We ran r2SCAN+rVV10 on the reaction C4H12NSi* + H2O → C4H13NOSi + H* at a full inhibitor layer of bis(dimethylamino)dimethylsilane (bound by SiMe2(NMe2)2 + H* → SiC4H12N* + C2H7N; 2.1 per nm²) on amorphous SiO2 surface with an OH density of 4.1 nm⁻² (simulation cell cross-section 1.45 nm²) (remark: one patch of a glass that a learned potential made; the slab has a lower form) and found that its Bader charge of the reacting Si atom at the transition state is 3.08 e and its Bader charge of the reacting H atom at the transition state is 0.65 e.